Calculated properties

compound & symmetry & system & functional & remark & result & measured \\
\hline
orthorhombic ZrSn & No. 63 & - & DFT (PBEsol) & - & lattice constant a 3.986 Å; lattice constant b 10.70 Å; lattice constant c 4.201 Å; density 7.784 g/cm³; mean distance to the nearest neighbour 2.861 Å; mean distance from Sn to its 9 nearest neighbours 2.982 Å & - \\
rhombohedral Pb2Cd2S3Se & No. 160 & - & DFT (PBEsol) & - & hole mass (harmonic mean over directions) 0.460 m_e & - \\
orthorhombic vanadium monoboride & No. 62 & - & WC & doubtful: it includes the strain energy of another functional's geometry & formation energy -0.87 eV per atom & VB (Cmcm): formation enthalpy -138.49 kJ/mol (298 K) \\
trigonal AlGaN2 & No. 156 & superlattice with 1/1 periodicity & DFT-LDA & - & volume 10.9 Å³ per atom & - \\
trigonal Ti6CN2 & No. 162 & - & DFT (PBEsol) & - & volume 12.3 Å³ per atom & - \\
trigonal Hf4InGaC2 & No. 164 & superlattice with 3/3 periodicity & r2SCAN meta-GGA & - & calculated band gap 0.00 eV & - \\
tetragonal Ca2Rh2SiGeN2 & No. 99 & superlattice with 1/1 periodicity & HSE06 hybrid DFT & - & calculated band gap 0.00 eV & - \\
Sc2Zr3Ti3P4 & Pmn21 & 2 + 2 superlattice & PET-OMAD-S (machine-learned potential) & - & volume 16.6 Å³ per atom & - \\
monoclinic Ba2CaMgPb2 & No. 14 & superlattice with 2/2 periodicity & r2SCAN meta-GGA & doubtful: the gap is so narrow that the bands may be inverted & electron effective mass 0.21 electron masses & - \\
tetragonal FeCo2Ir2ZnGa2 & No. 99 & superlattice with 1/1 periodicity & DFT (PBEsol) & - & shear modulus (Hill average) 100.8 GPa; Young's modulus (Hill average) 263.2 GPa; highest zone-centre vibration of the computed cell 278.5 cm⁻¹; Poisson's ratio (Hill average) 0.306; longitudinal speed of sound in a polycrystal 5.311 km/s; transverse speed of sound in a polycrystal 2.807 km/s & - \\
trigonal Rh2AlIn & No. 164 & superlattice with 3/3 periodicity & MACE-MPA-0 (machine-learned potential) & - & volume 15.3 Å³ per atom & - \\
monoclinic PdCuTe4 & No. 10 & - & SevenNet-0 (machine-learned potential) & - & formation energy -0.22 eV per atom & - \\